C1 Si7(100) slab (C2/m), 7.5 Å film by PET-OMat-S (machine-learned potential) → surface energy γ -0.11 J/m2